Calculated properties

Within r2SCAN+rVV10, melt-quenched amorphous Zr0.42Te0.58O2 (remark: a learned potential made the glass; this method failed its lab check; its conductivities tend to be low) is found to have a Allen-Feldman thermal conductivity at 300 K of 0.585 W/(m K) and a thermal diffusivity at 300 K of 0.278 mm²/s.

melt-quenched amorphous Si0.85Al0.15OxNy (N/(N+O) = 0.5) was studied in r2SCAN+rVV10 (remark: a learned potential made the glass; this method failed its lab check; its conductivities tend to be low), where its Allen-Feldman thermal conductivity at 300 K equals 1.19 W/(m K) and its thermal diffusivity at 300 K equals 0.592 mm²/s.

Within r2SCAN+rVV10, melt-quenched amorphous Sn0.38In0.35Si0.27O1.825 (remark: a learned potential made the glass; this method failed its lab check; its conductivities tend to be low) is found to have a Allen-Feldman thermal conductivity at 300 K of 0.669 W/(m K) and a thermal diffusivity at 300 K of 0.290 mm²/s.

melt-quenched amorphous Ge15Sb47Te38 was studied in r2SCAN+rVV10 (remark: a learned potential made the glass; this method failed its lab check; its conductivities tend to be low), where its Allen-Feldman thermal conductivity at 300 K equals 0.162 W/(m K) and its thermal diffusivity at 300 K equals 0.131 mm²/s.